First-principles data

Formula & Symmetry & Theory & Remark & Result \\
\hline
NpNaO₃ & Cc & r2SCAN & - & nearest neighbours (Np–O) 2.01 Å; nearest neighbours (Na–O) 2.35 Å \\
MoGaCa₂O₆ & P2₁/c & r2SCAN+U & - & shear modulus 86.6 GPa; Young's modulus 224 GPa; Poisson ratio 0.29; density 5.01 g/cm³; hydrostatic bulk modulus 179 GPa; universal anisotropy index 0.12 \\
SrHAt & P4/nmm & r2SCAN+rVV10 & - & volume 27.8 Å³/atom \\
AgNa₂RbO₂ & Pnnm & r2SCAN shifted to the HSE06 gap & - & refractive index at 589 nm (along a) 1.91; refractive index at 589 nm (along b) 1.96; refractive index at 589 nm (along c) 1.87 \\
V₂MnTl₃F₉ & P3̄m1 & HSE06 & - & calculated least direct gap 2.33 eV; calculated band gap with spin-orbit coupling 2.13 eV \\
HgTl₂Cl₂F₂ & I4/mmm & r2SCAN+rVV10 shifted to the HSE06 gap & - & refractive index at 589 nm (across c) 2.01; refractive index at 589 nm (along c) 2.19 \\
Zn₁₇ZrSc & R3m & r2SCAN & - & formation energy -0.20 eV/atom \\
C11H18N2O2 & P-1 & r2SCAN+rVV10 & - & distance to the next valence band 0.12 eV \\
Be₂Na₄Rb₂O₅ & P4₂/mnm & r2SCAN shifted to the HSE06 gap & - & refractive index at long wavelengths 1.63; electronic permittivity 2.66; refractive index at 589 nm 1.66; birefringence at long wavelengths 0.010; birefringence at 589 nm 0.010; Abbe number 37 \\
InCdRbF₆ & Imma & r2SCAN+SOC & - & valence spin splitting 0.00 meV; valence spin splitting coefficient α 0.00 eV Å; conduction spin splitting 0.00 meV; conduction spin splitting coefficient α 0.00 eV Å \\
Cu₃Mn₂F₁₂·12H₂O & P1̄ & r2SCAN+U & - & energy above hull 0.0 meV/atom; density 2.74 g/cm³ \\
As2OS2 & P1 & r2SCAN+rVV10 shifted to the HSE06 gap & - & refractive index at 589 nm (at 28° from a) 2.70; refractive index at 589 nm (at 48° from c) 2.78; refractive index at 589 nm (at 16° from b) 3.36 \\
IrInLaO₆ & P3̄1c & r2SCAN shifted to the HSE06 gap & - & refractive index at 589 nm (across c) 3.47; refractive index at 589 nm (along c) 2.98 \\
USc₂Tl₂Te₆ & C2/m & r2SCAN+rVV10 & - & distance to the next valence band of its spin 0.05 eV \\
CeK₂TeO₆ & Fm3̄m & r2SCAN+SOC & - & valence split off energy 0.018 eV; valence spin splitting 0.00 meV; valence spin splitting coefficient α 0.00 eV Å; conduction spin splitting 0.00 meV; conduction spin splitting coefficient α 0.00 eV Å \\
Fe₂La₂RaO₇ & I4/mmm & HSE06 & - & sizes of the largest moments within atomic spheres (Fe) 3.95 μB \\
IrAgTeO₆ & P3̄1c & r2SCAN & - & largest spin moment within a sphere 0.69 μB \\
CaNi4Zn & F-43m & r2SCAN & - & plasma frequency 3.19 eV; rms Fermi velocity 2.07 ×10⁵ m/s; resistivity times mean free path 13.8 ×10⁻¹⁶ Ω m²; spin polarisation of current 17 % \\
Bi2CuSbSe5 & Cmc21 & r2SCAN+rVV10 & - & electron density of states mass 0.32 m_e; effective density of conduction states at 300 K 4.4e+18 per cm³; distance to the next conduction band 0.36 eV; hole mass 0.81 m_e; hole density of states mass 1.4 m_e; effective density of valence states at 300 K 4.3e+19 per cm³ \\
Ru₄TiZr₃ & Pmmm & r2SCAN & - & shear modulus 92.8 GPa; Young's modulus 241 GPa; Poisson ratio 0.30; density 9.06 g/cm³; hydrostatic bulk modulus 198 GPa; universal anisotropy index 0.42 \\
K₄Cu₃H₂As₄O₁₆ & P2₁/c & r2SCAN & - & formation energy -1.45 eV/atom \\
BiSnRh₂ & P6̄m2 & r2SCAN & metallic, and in good metals electrons carry most of the heat & bulk over shear modulus 2.64; longitudinal sound speed 4.33 km/s; transverse sound speed 2.17 km/s; mean sound speed 2.44 km/s; Debye temperature 267 K; minimum lattice thermal conductivity 0.66 W/(m K) \\
Cs2LiAsBr6 & Fm-3m & HSE06 & - & calculated band gap 3.01 eV \\
CoNa₂Se₂ & Ibam & r2SCAN & - & electrons per atom (filled shells, Co 3d) 7.5; band centre from the valence band top (filled shells, Co 3d) -2.42 eV; electrons per atom (filled shells, Se 4p) 5.1; band centre from the valence band top (filled shells, Se 4p) -2.54 eV \\